compound & symmetry & method & shear modulus [GPa] & Young's modulus [GPa] \\
\hline
Mg2NiO3 & P63/mmc & r²SCAN+U & 119 & 293 \\
C14 MoBe$_{2}$ & P6$_{3}$/mmc, #194 & DFT (PBEsol) & 158 & 377 \\
Gd$_{2}$Si$_{3}$O$_{9}$ & P6$_{3}$/mcm, #193 & r2SCAN meta-GGA & 37 & 102 \\
AgCuB$_{2}$Se$_{4}$ & I-4, #82 & r2SCAN meta-GGA & 35 & 92 \\
alpha-Dy$_{2}$Si$_{2}$O$_{7}$ & - & r2SCAN meta-GGA & 56 & 148 \\
CsNaPdP2 & Cmcm & r²SCAN+rVV10 & 19 & 48 \\
Ni2MnCl6 & P-3m1 & r²SCAN+U+rVV10 & 16 & 40 \\
TiP$_{2}$O$_{6}$S & Fdd2, #43 & r²SCAN+rVV10 & 51 & 124 \\
Ru2ZrSi & Fm-3m & r2SCAN meta-GGA & 113 & 292 \\
Cu$_{3}$Au$_{3}$Nb$_{2}$Se$_{8}$ & P-43m, #215 & r2SCAN meta-GGA & 21 & 52 \\
Sr$_{3}$WO$_{6}$ & P1, #1 & r²SCAN+U & 47 & 121 \\
LaNiAsO$_{6}$ & P6$_{3}$22, #182 & r2SCAN meta-GGA & 62.7 & 167 \\